Calculated properties

formula  system  theory  remark  reverse barrier height, E<sub>b</sub>,rev, from products at infinite separation on the surface [eV]
elementary step Si<sub>2</sub>H<sub>6</sub>* → SiH<sub>3</sub>SiH<sub>2</sub>* + H* on O-covered Mo(110) with 8.0 preadsorbed O atoms per nm²  surface cell area 1.12 nm²  optB88-vdW//rev-vdW-DF2  the same calculation in rev-vdW-DF2 missed its lab check on clean surfaces' barriers; the layer rearranges into a higher form than its reference, and a lower one may exist; an adsorbate has partly split  0.34